Calculated properties

Be₃HgTe₂S₂ [#35]
functional: DFT-LDA
remark: doubtful: it includes the strain energy of another functional's geometry
energy of mixing from Be3HgTe4 and Be3HgS4 in the P-43m structure: 69.20 meV/atom